Computed values

crystal & space group & functional & formation enthalpy [eV atom⁻¹] \\
\hline
CsNa2H3 & I4/mmm & r2SCAN & -0.27 \\
ZnB₂O₄ & I-4, #82 & PBE & -2.10 \\
Li$_{3}$SbS$_{4}$ (lithium thioantimonate) & No. 218 & r2SCAN & -0.92 \\
Rb2AgF5 & F222 & r2SCAN & -2.12 \\
NbSiAs & No. 129 & r2SCAN & -0.64 \\
CoNbCl$_{6}$ & No. 1 & r²SCAN+U+rVV10 & -1.31 \\
CoMn2MoO6 & R3 & r²SCAN+U & -1.84 \\
Li$_{7}$Mn$_{2}$AgBi$_{4}$ & No. 8 & r²SCAN+rVV10 & -0.38 \\